DFT results

harmonic transition-state theory on rev-vdW-DF2 run on decomposition of SiH3N(CH3)2* to SiH2N(CH3)2* + H* over silicon-terminated tetragonal MoSi2(112) with preadsorbed fluorine (14.5 atoms/nm²), periodic surface cell of 1.24 square nanometres (remark: this method missed its lab check on clean surfaces' barriers; the layer has a lower arrangement that the search missed; the barrier may be too high, as the path starts above the reactants' lowest state; the surface itself rearranges; the layer rearranges into a higher form than its reference, and a lower one may exist; may include a further rebuilding of the surface; may be too fast, as any rise to the separated fragments isn't counted) finished: log10 of the unblocked reaction probability per gas-surface encounter at 300 °C (no blocking by the layer) = -9.4
harmonic transition-state theory on optB88-vdW//rev-vdW-DF2 run on reaction Ru(Me-amd)2(CO)2* → Ru(Me-amd)(CO)2* + Me-amd* on Ru(10-15) precovered with 5.9 CO per nm², 1.69 nm² cell, Me-amd: N,N'-dimethylacetamidinate (remark: the same calculation in rev-vdW-DF2 missed its lab check on clean surfaces' barriers; any barrier to entering the layer is left out; may be too fast, as any rise to the separated fragments isn't counted) finished: log10 of the unblocked reaction probability per gas-surface encounter at 300 °C (no blocking by the layer) = 0.0